Within rev-vdW-DF2, Pt(CH3)Cp adsorbed on Si-terminated PtSi(011) (axes b < a < c) (remark: this method missed its lab check; the surface itself rearranges) is found to have an energy of formation from Pt(s), CH4(g) and H2(g) of 5.52 eV.